Hf6CoSn2 intermetallic in P-62m, no. 189 / r2SCAN / real part of the relative permittivity at 633 nm 2.5 / ε_2 at 633 nm 19